DFT results

Calculations on CaCoSb2 (P4/nmm) (at 8 GPa) with HSE06 yield a N(E) within ~0.2 eV of EF of 0.251 states/eV per atom, a degree of spin polarisation around EF of 29.15 % and a highest spin moment of any atom of 1.752 μ_B.

With r2SCAN+rVV10, we obtain for IrNi₃Ge₂Si₂ (Pm) a N(E) within ~0.2 eV of EF of 0.269 states/eV per atom.

Calculations on YGa₃ (Pm-3m) with r2SCAN yield a N(E) within ~0.2 eV of EF of 0.384 states/eV per atom and a mean Fermi velocity ⟨vF⟩ of 8.062 10⁵ m/s.

With HSE06, we obtain for Br (I4/mmm) a N(E) within ~0.2 eV of EF of 0.368 states/eV per atom and a mean Fermi velocity ⟨vF⟩ of 14.81 10⁵ m/s.

With vdW-DF-C09, we obtain for La5InSe4 (I4/m) a N(E) within ~0.2 eV of EF of 0.490 states/eV per atom.

Calculations on C15 ZrCo₂ (Fd-3m) (ε_biax = +1% in the (001) plane) with r2SCAN-L yield a N(E) within ~0.2 eV of EF of 1.304 states/eV per atom, a strain energy of 2.212 meV atom⁻¹ and a mean in-plane stress (negative in compression) of 2.866 GPa.

Calculations on TiCr2S6 (C2/m) (-1.5% uniaxial strain along [010]) with TASK yield a N(E) within ~0.2 eV of EF of 0.369 states/eV per atom, a degree of spin polarisation around EF of 55.68 % and a highest spin moment of any atom of 3.000 μ_B.

With r2SCAN+rVV10, we obtain for Nb3Cr2 (I4/mmm) a N(E) within ~0.2 eV of EF of 0.998 states/eV per atom.